DFT results

## hafnium germanate (Cmmm), temperature: 300, grain: 20
Boltzmann equation in PET-MAD, on a structure that the potential relaxed and DFT didn't results
MLIP-BTE ⟨κ$_{lat}$⟩ at 300 K: 22.26 W m⁻¹ K⁻¹
maximum directional lattice thermal conductivity κ$_{lat}$ at T = 300 K (BTE with MLIP force constants): 26.25 W m⁻¹ K⁻¹
κ$_L$ along the lowest-κ direction at 300 K (MLIP, BTE): 17.18 W m⁻¹ K⁻¹
ratio of κ$_L$ along the most conductive direction to that along the least conductive at 300 K (Boltzmann transport, ML interatomic potential): 1.53
isotropic average of κ$_l$ at 300 K in the absence of isotopic disorder (MLFF-based Boltzmann transport calculation): 22.55 W m⁻¹ K⁻¹
mode-averaged relative phonon linewidth ⟨Γ/ω⟩ (MLFF + BTE, 300 K): 1.69 %

## Zn$_3$YN$_3$ (P6$_3$/mmc), temperature: 300
Boltzmann equation in PET-MAD, on a structure that the potential relaxed and DFT didn't results
MLIP-BTE ⟨κ$_{lat}$⟩ at 300 K: 7.97 W m⁻¹ K⁻¹
maximum directional lattice thermal conductivity κ$_{lat}$ at T = 300 K (BTE with MLIP force constants): 8.49 W m⁻¹ K⁻¹
κ$_L$ along the lowest-κ direction at 300 K (MLIP, BTE): 6.93 W m⁻¹ K⁻¹
ratio of κ$_L$ along the most conductive direction to that along the least conductive at 300 K (Boltzmann transport, ML interatomic potential): 1.23
isotropic average of κ$_l$ at 300 K in the absence of isotopic disorder (MLFF-based Boltzmann transport calculation): 8.39 W m⁻¹ K⁻¹
mode-averaged relative phonon linewidth ⟨Γ/ω⟩ (MLFF + BTE, 300 K): 1.91 %

## BaSr3OTe3 (P4/nmm), temperature: 300
Boltzmann equation in PET-MAD, on a structure that the potential relaxed and DFT didn't results
MLIP-BTE ⟨κ$_{lat}$⟩ at 300 K: 2.65 W m⁻¹ K⁻¹
maximum directional lattice thermal conductivity κ$_{lat}$ at T = 300 K (BTE with MLIP force constants): 3.57 W m⁻¹ K⁻¹
κ$_L$ along the lowest-κ direction at 300 K (MLIP, BTE): 0.83 W m⁻¹ K⁻¹
ratio of κ$_L$ along the most conductive direction to that along the least conductive at 300 K (Boltzmann transport, ML interatomic potential): 4.32
isotropic average of κ$_l$ at 300 K in the absence of isotopic disorder (MLFF-based Boltzmann transport calculation): 2.68 W m⁻¹ K⁻¹
mode-averaged relative phonon linewidth ⟨Γ/ω⟩ (MLFF + BTE, 300 K): 2.58 %

## NiAs$_2$O$_6$ (P$\bar{3}$1m), temperature: 300
Boltzmann equation in PET-OMat, on a structure that the potential relaxed and DFT didn't results
MLIP-BTE ⟨κ$_{lat}$⟩ at 300 K: 16.31 W m⁻¹ K⁻¹
maximum directional lattice thermal conductivity κ$_{lat}$ at T = 300 K (BTE with MLIP force constants): 18.95 W m⁻¹ K⁻¹
κ$_L$ along the lowest-κ direction at 300 K (MLIP, BTE): 11.03 W m⁻¹ K⁻¹
ratio of κ$_L$ along the most conductive direction to that along the least conductive at 300 K (Boltzmann transport, ML interatomic potential): 1.72
isotropic average of κ$_l$ at 300 K in the absence of isotopic disorder (MLFF-based Boltzmann transport calculation): 16.45 W m⁻¹ K⁻¹
mode-averaged relative phonon linewidth ⟨Γ/ω⟩ (MLFF + BTE, 300 K): 1.05 %

## Ga$_2$GeS (Pna2$_1$), temperature: 300
Boltzmann equation in PET-MAD, on a structure that the potential relaxed and DFT didn't results
MLIP-BTE ⟨κ$_{lat}$⟩ at 300 K: 6.88 W m⁻¹ K⁻¹
maximum directional lattice thermal conductivity κ$_{lat}$ at T = 300 K (BTE with MLIP force constants): 7.74 W m⁻¹ K⁻¹
κ$_L$ along the lowest-κ direction at 300 K (MLIP, BTE): 6.11 W m⁻¹ K⁻¹
ratio of κ$_L$ along the most conductive direction to that along the least conductive at 300 K (Boltzmann transport, ML interatomic potential): 1.27
isotropic average of κ$_l$ at 300 K in the absence of isotopic disorder (MLFF-based Boltzmann transport calculation): 6.96 W m⁻¹ K⁻¹
mode-averaged relative phonon linewidth ⟨Γ/ω⟩ (MLFF + BTE, 300 K): 1.89 %

## calcite-type aluminium orthoborate (R$\bar{3}$c), temperature: 300
Boltzmann equation in PET-MAD, on a structure that the potential relaxed and DFT didn't results
MLIP-BTE ⟨κ$_{lat}$⟩ at 300 K: 40.50 W m⁻¹ K⁻¹
maximum directional lattice thermal conductivity κ$_{lat}$ at T = 300 K (BTE with MLIP force constants): 40.89 W m⁻¹ K⁻¹
κ$_L$ along the lowest-κ direction at 300 K (MLIP, BTE): 39.71 W m⁻¹ K⁻¹
ratio of κ$_L$ along the most conductive direction to that along the least conductive at 300 K (Boltzmann transport, ML interatomic potential): 1.03
isotropic average of κ$_l$ at 300 K in the absence of isotopic disorder (MLFF-based Boltzmann transport calculation): 41.07 W m⁻¹ K⁻¹
mode-averaged relative phonon linewidth ⟨Γ/ω⟩ (MLFF + BTE, 300 K): 0.59 %

## stannous metaphosphate (R$\bar{3}$), temperature: 300, grain: 20
Boltzmann equation in PET-MAD, on a structure that the potential relaxed and DFT didn't results
MLIP-BTE ⟨κ$_{lat}$⟩ at 300 K: 13.17 W m⁻¹ K⁻¹
maximum directional lattice thermal conductivity κ$_{lat}$ at T = 300 K (BTE with MLIP force constants): 13.55 W m⁻¹ K⁻¹
κ$_L$ along the lowest-κ direction at 300 K (MLIP, BTE): 12.98 W m⁻¹ K⁻¹
ratio of κ$_L$ along the most conductive direction to that along the least conductive at 300 K (Boltzmann transport, ML interatomic potential): 1.04
isotropic average of κ$_l$ at 300 K in the absence of isotopic disorder (MLFF-based Boltzmann transport calculation): 13.39 W m⁻¹ K⁻¹
mode-averaged relative phonon linewidth ⟨Γ/ω⟩ (MLFF + BTE, 300 K): 1.33 %

## HfAlMn$_2$SiN$_5$ (P2$_1$), temperature: 300, grain: 20
Boltzmann equation in PET-OMat, on a structure that the potential relaxed and DFT didn't results
remark: without scattering by spins
MLIP-BTE ⟨κ$_{lat}$⟩ at 300 K: 11.69 W m⁻¹ K⁻¹
maximum directional lattice thermal conductivity κ$_{lat}$ at T = 300 K (BTE with MLIP force constants): 12.13 W m⁻¹ K⁻¹
κ$_L$ along the lowest-κ direction at 300 K (MLIP, BTE): 10.87 W m⁻¹ K⁻¹
ratio of κ$_L$ along the most conductive direction to that along the least conductive at 300 K (Boltzmann transport, ML interatomic potential): 1.12
isotropic average of κ$_l$ at 300 K in the absence of isotopic disorder (MLFF-based Boltzmann transport calculation): 11.78 W m⁻¹ K⁻¹
lattice thermal conductivity κ$_a$ at 300 K (Boltzmann transport, ML potential): 12.05 W m⁻¹ K⁻¹

## TiMgAs₂O₈ (Cmmm), temperature: 300, grain: 20
Boltzmann equation in PET-MAD, on a structure that the potential relaxed and DFT didn't results
MLIP-BTE ⟨κ$_{lat}$⟩ at 300 K: 19.16 W m⁻¹ K⁻¹
maximum directional lattice thermal conductivity κ$_{lat}$ at T = 300 K (BTE with MLIP force constants): 24.22 W m⁻¹ K⁻¹
κ$_L$ along the lowest-κ direction at 300 K (MLIP, BTE): 11.71 W m⁻¹ K⁻¹
ratio of κ$_L$ along the most conductive direction to that along the least conductive at 300 K (Boltzmann transport, ML interatomic potential): 2.07
isotropic average of κ$_l$ at 300 K in the absence of isotopic disorder (MLFF-based Boltzmann transport calculation): 19.30 W m⁻¹ K⁻¹
mode-averaged relative phonon linewidth ⟨Γ/ω⟩ (MLFF + BTE, 300 K): 1.35 %

## PtCo$_6$TiHf$_6$CaSb$_7$As (R3m), temperature: 300
Boltzmann equation in PET-MAD, on a structure that the potential relaxed and DFT didn't results
MLIP-BTE ⟨κ$_{lat}$⟩ at 300 K: 4.97 W m⁻¹ K⁻¹
maximum directional lattice thermal conductivity κ$_{lat}$ at T = 300 K (BTE with MLIP force constants): 6.42 W m⁻¹ K⁻¹
κ$_L$ along the lowest-κ direction at 300 K (MLIP, BTE): 2.06 W m⁻¹ K⁻¹
ratio of κ$_L$ along the most conductive direction to that along the least conductive at 300 K (Boltzmann transport, ML interatomic potential): 3.12
isotropic average of κ$_l$ at 300 K in the absence of isotopic disorder (MLFF-based Boltzmann transport calculation): 5.00 W m⁻¹ K⁻¹
mode-averaged relative phonon linewidth ⟨Γ/ω⟩ (MLFF + BTE, 300 K): 0.63 %

## Lu$_2$GeSiO$_7$ (Cm), temperature: 300
Boltzmann equation in PET-MAD, on a structure that the potential relaxed and DFT didn't results
MLIP-BTE ⟨κ$_{lat}$⟩ at 300 K: 3.74 W m⁻¹ K⁻¹
maximum directional lattice thermal conductivity κ$_{lat}$ at T = 300 K (BTE with MLIP force constants): 4.55 W m⁻¹ K⁻¹
κ$_L$ along the lowest-κ direction at 300 K (MLIP, BTE): 3.33 W m⁻¹ K⁻¹
ratio of κ$_L$ along the most conductive direction to that along the least conductive at 300 K (Boltzmann transport, ML interatomic potential): 1.37
isotropic average of κ$_l$ at 300 K in the absence of isotopic disorder (MLFF-based Boltzmann transport calculation): 3.74 W m⁻¹ K⁻¹
mode-averaged relative phonon linewidth ⟨Γ/ω⟩ (MLFF + BTE, 300 K): 3.01 %

## Cu$_6$BaO$_4$ (Pnna), temperature: 300
Boltzmann equation in PET-MAD, on a structure that the potential relaxed and DFT didn't results
MLIP-BTE ⟨κ$_{lat}$⟩ at 300 K: 0.72 W m⁻¹ K⁻¹
maximum directional lattice thermal conductivity κ$_{lat}$ at T = 300 K (BTE with MLIP force constants): 0.81 W m⁻¹ K⁻¹
κ$_L$ along the lowest-κ direction at 300 K (MLIP, BTE): 0.60 W m⁻¹ K⁻¹
ratio of κ$_L$ along the most conductive direction to that along the least conductive at 300 K (Boltzmann transport, ML interatomic potential): 1.35
isotropic average of κ$_l$ at 300 K in the absence of isotopic disorder (MLFF-based Boltzmann transport calculation): 0.72 W m⁻¹ K⁻¹
mode-averaged relative phonon linewidth ⟨Γ/ω⟩ (MLFF + BTE, 300 K): 5.28 %

## Cu$_2$BaO$_4$ (Fmmm), temperature: 300
Boltzmann equation in PET-MAD, on a structure that the potential relaxed and DFT didn't results
MLIP-BTE ⟨κ$_{lat}$⟩ at 300 K: 7.45 W m⁻¹ K⁻¹
maximum directional lattice thermal conductivity κ$_{lat}$ at T = 300 K (BTE with MLIP force constants): 17.11 W m⁻¹ K⁻¹
κ$_L$ along the lowest-κ direction at 300 K (MLIP, BTE): 2.26 W m⁻¹ K⁻¹
ratio of κ$_L$ along the most conductive direction to that along the least conductive at 300 K (Boltzmann transport, ML interatomic potential): 7.59
isotropic average of κ$_l$ at 300 K in the absence of isotopic disorder (MLFF-based Boltzmann transport calculation): 7.57 W m⁻¹ K⁻¹
mode-averaged relative phonon linewidth ⟨Γ/ω⟩ (MLFF + BTE, 300 K): 2.39 %

## ordered RuBeGe$_{0.5}$Si$_{0.5}$ (P4mm), temperature: 300
Boltzmann equation in PET-MAD, on a structure that the potential relaxed and DFT didn't results
MLIP-BTE ⟨κ$_{lat}$⟩ at 300 K: 14.09 W m⁻¹ K⁻¹
maximum directional lattice thermal conductivity κ$_{lat}$ at T = 300 K (BTE with MLIP force constants): 14.35 W m⁻¹ K⁻¹
κ$_L$ along the lowest-κ direction at 300 K (MLIP, BTE): 13.56 W m⁻¹ K⁻¹
ratio of κ$_L$ along the most conductive direction to that along the least conductive at 300 K (Boltzmann transport, ML interatomic potential): 1.06
isotropic average of κ$_l$ at 300 K in the absence of isotopic disorder (MLFF-based Boltzmann transport calculation): 15.34 W m⁻¹ K⁻¹
mode-averaged relative phonon linewidth ⟨Γ/ω⟩ (MLFF + BTE, 300 K): 0.81 %

## V$_4$AgO$_{10}$F (Fmm2), temperature: 300
Boltzmann equation in PET-MAD, on a structure that the potential relaxed and DFT didn't results
MLIP-BTE ⟨κ$_{lat}$⟩ at 300 K: 1.34 W m⁻¹ K⁻¹
maximum directional lattice thermal conductivity κ$_{lat}$ at T = 300 K (BTE with MLIP force constants): 2.04 W m⁻¹ K⁻¹
κ$_L$ along the lowest-κ direction at 300 K (MLIP, BTE): 0.62 W m⁻¹ K⁻¹
ratio of κ$_L$ along the most conductive direction to that along the least conductive at 300 K (Boltzmann transport, ML interatomic potential): 3.29
isotropic average of κ$_l$ at 300 K in the absence of isotopic disorder (MLFF-based Boltzmann transport calculation): 1.34 W m⁻¹ K⁻¹
mode-averaged relative phonon linewidth ⟨Γ/ω⟩ (MLFF + BTE, 300 K): 7.60 %

## NiS$_2$O$_7$ (P2$_1$/c), temperature: 300
Boltzmann equation in PET-OMat, on a structure that the potential relaxed and DFT didn't results
MLIP-BTE ⟨κ$_{lat}$⟩ at 300 K: 1.67 W m⁻¹ K⁻¹
maximum directional lattice thermal conductivity κ$_{lat}$ at T = 300 K (BTE with MLIP force constants): 2.08 W m⁻¹ K⁻¹
κ$_L$ along the lowest-κ direction at 300 K (MLIP, BTE): 1.43 W m⁻¹ K⁻¹
ratio of κ$_L$ along the most conductive direction to that along the least conductive at 300 K (Boltzmann transport, ML interatomic potential): 1.46
isotropic average of κ$_l$ at 300 K in the absence of isotopic disorder (MLFF-based Boltzmann transport calculation): 1.68 W m⁻¹ K⁻¹
mode-averaged relative phonon linewidth ⟨Γ/ω⟩ (MLFF + BTE, 300 K): 3.94 %